5-layer stack of WS2 in AbA CaC AbA CaC AcA stacking, stacking listed bottom to top, anions in uppercase | r²SCAN+rVV10 | interlayer gap d between layers 1 and 2 from the bottom, measured between facing atomic planes: 3.129 Å | interlayer gap d between layers 2 and 3 from the bottom, measured between facing atomic planes: 3.119 Å | interlayer gap d between layers 3 and 4 from the bottom, measured between facing atomic planes: 3.119 Å | interlayer gap d between layers 4 and 5 from the bottom, measured between facing atomic planes: 3.137 Å
5-layer stack of WSe2 in AbA CaC AbA BcB CbC stacking, stacking listed bottom to top, anions in uppercase | rev-vdW-DF2 (remark: not checked against measurements) | interlayer gap d between layers 1 and 2 from the bottom, measured between facing atomic planes: 3.187 Å | interlayer gap d between layers 2 and 3 from the bottom, measured between facing atomic planes: 3.186 Å | interlayer gap d between layers 3 and 4 from the bottom, measured between facing atomic planes: 3.185 Å | interlayer gap d between layers 4 and 5 from the bottom, measured between facing atomic planes: 3.177 Å